First-principles data

Calculations on Al substituting for Sn in a sheet of ZrSnS2Se2 (under -0.5% of biaxial strain in its plane, 25% Al) with PBEsol yield a vertical distance between the top and bottom atoms of 3.209 Å, a ⟨d⟩ from the doped site to its 6 NNs of 2.526 Å and an areal strain based on area per atom of 0.000 %. With HSE06, we obtain for a neutral vacancy on the bromine sublattice (V$_{Br}$) in a sheet of BiSeBr (bismuth selenobromide) (supercell of 36 atoms) a vertical distance between the top and bottom atoms of 3.591 Å, an average outward movement of the atoms coordinating the defect site of -0.089 Å and a max. displacement of host atoms of 0.200 Å. Calculations on a (001) film of FeF$_{2}$ (iron(II) fluoride) (t ≈ 10 Å, outermost F atoms replaced with H) with PBEsol yield a vertical distance between the top and bottom atoms of 8.053 Å and a nearest-neighbor distance between a substituted site and the rest of the film of 1.771 Å. With r2SCAN, we obtain for a neutral vacancy on the fluorine sublattice (V$_{F}$) (site 1 of 3) in a sheet of F$_{7}$In$_{3}$Se (supercell of 33 atoms) a vertical distance between the top and bottom atoms of 2.946 Å, an average outward movement of the atoms coordinating the defect site of -0.065 Å and a max. displacement of host atoms of 1.940 Å.